{"compound": "the reaction Ru(chd)(CO)* → Ru(chd)* + CO* on Ru(0001)", "system": "chd: 1,3-cyclohexadiene", "method": "harmonic transition-state theory on RPBE//rev-vdW-DF2", "log10 k_fwd (s⁻¹) at 200 °C": 13.0, "log10 k_fwd (s⁻¹) at 300 °C": 13.1, "log10 k_fwd (s⁻¹) at 400 °C": 13.1, "log10 kb (s⁻¹ per site, unit coverages) at 300 °C": 4.5}